First-principles data

## Ag6Al (0 0 1) surface (C2/m), slab thickness = 12.6 Å
r2SCAN+D3(BJ)-ATM results
surface energy: 1.34 J/m²